DFT results

At the DFT (LDA) level, ZrSnSe4 (Imm2) shows a calculated band gap of 0.25 eV.

At the LAK level, tetragonal TaFe₆Zn (P4/mmm) shows a calculated band gap of 0.00 eV.

According to DFT-PBEsol, rhombohedral RbScSSe (R3m) (on the lattice of KScSSe) has a shear modulus (Hill average) of 33.75 GPa, a Young's modulus (Hill average) of 85.51 GPa, an elastic constant C11 of 101.7 GPa, an elastic constant C12 of 32.20 GPa and an elastic constant C13 of 43.46 GPa.

At the BLYP level, Ti4RuFe3 (I4/mmm) (-2.25% biaxial strain in the (001) plane) shows a calculated band gap of 0.00 eV.